Simulation summary

compound	space group	functional	result	observed
Mg5RhPd5Bi	Pmma	DFT-r2SCAN	energy of formation -0.58 eV/atom	-
trigonal Ni6Cu3Ga2Si	No. 164	DFT-r2SCAN	shear modulus 86 GPa; Young's modulus 224 GPa	-
orthorhombic titanium(III) oxide	No. 63	r²SCAN+U	density 4.36 g/cm³	Ti2O3 (corundum type, R-3c): density = 4486 kg/m³, or 4.486 g/cm³
monoclinic La2Ta2O7Cl2	No. 12	DFT-HSE06	calculated least direct gap 4.58 eV	-
cesium silver bismuth bromide double perovskite	-	r²SCAN+rVV10	net moment 0.00 μB/atom	-
rhombohedral HgZn6O7	No. 146	DFT-r2SCAN	largest longitudinal piezoelectric stress coefficient 1.25 C/m²; largest longitudinal piezoelectric strain coefficient 12.1 pC/N; largest longitudinal piezoelectric voltage coefficient 88.4 mV m/N; largest piezoelectric shear coefficient 20.9 pC/N; hydrostatic piezoelectric coefficient 0.9 pC/N; largest coupling of a longitudinal thickness vibration 6.1 %	-
orthorhombic AgInGeS4(121) slab	No. 62	DFT-r2SCAN	surface energy 0.31 J/m2	-
Si3N4	P63/m	DFT-r2SCAN	shear modulus 110 GPa; Young's modulus 276 GPa	Si3N4 (phase not stated): shear modulus = 122 GPa (ceramic, hot-pressed, ultrasonic pulse), Young's modulus = 310 GPa (bulk ball)